DFT results

r²SCAN predicts that BaMn$_{2}$O$_{4}$(O$_{2}$)$_{2}$ [Fddd] has a heat of formation of -1.6 eV atom⁻¹.
r²SCAN predicts that Ag$_{3}$AsO$_{4}$ [C2/c] has an effective LO phonon energy ħω_LO of 29 meV.
r²SCAN gives La$_{2}$GaN$_{3}$ [C2/c] (at a temperature of 600 K) a median mean free path Λ of thermal energy carriers of 13 nm, a median v$_{g}$ of heat-carrying phonons of 2.8 km/s and a κ-weighted median phonon relaxation time of 3.4 ps.
r2SCAN+U+rVV10 predicts that Cs3MnBr5 [I4/mcm] has a mean on-site interatomic force constant (IFC) for Cs of 26 N/m, a mean on-site interatomic force constant (IFC) for Mn of 120 N/m and a mean on-site interatomic force constant (IFC) for Br of 45 N/m.
r2SCAN + spin-orbit coupling predicts that electrons in Ba2NBr [R-3m] (remark: The undoped crystal's own electrons and holes change the coefficient by 10 μV/K or more up to 10¹⁸ per cm³ at 900 K, and the second set's often at heavier doping and lower temperature too. Those values hang on the gap, and on giving electrons and holes the same relaxation time. r2SCAN usually makes a gap too narrow. HSE06 gives these bands a gap of 1.90 eV) has a maximum S²σ/τ at 300 K of 12 ×10¹⁰ W/(m K² s), a maximum S²σ/τ at 600 K of 32 ×10¹⁰ W/(m K² s) and a maximum S²σ/τ at 900 K of 55 ×10¹⁰ W/(m K² s).
r2SCAN+U predicts that MoPO4 [Cmcm, No. 63] (at 600 K) has a lattice heat conductivity of 12 W m⁻¹ K⁻¹, an isotope-pure lattice thermal conductivity (LTC) of 12 W m⁻¹ K⁻¹, a lattice thermal conductivity including grain-boundary scattering (100 nm grains) of 7.2 W m⁻¹ K⁻¹, a lattice thermal diffusivity of 3.9 mm²/s, a C$_{V}$ of 3.02 MJ/(m³ K) and an anharmonic linewidth/frequency (heat-capacity-weighted, %) of 2.2.
HSE06 + spin-orbit coupling predicts that electrons in ZnF2 [Pbcn] has a thermopower at 900 K for a doping level of 1e+18 cm⁻³ of -533 μV K⁻¹, a thermopower at 900 K for a doping level of 1e+19 cm⁻³ of -337 μV K⁻¹ and a thermopower at 900 K for a doping level of 1e+20 cm⁻³ of -155 μV K⁻¹.
HSE06 + spin-orbit coupling predicts that HgIn4P4S [R3m] has a carrier concentration n = p in the undoped material at 600 K of 1.5e+14 cm^-3 and a carrier concentration n = p in the undoped material at 900 K of 1.3e+16 cm^-3.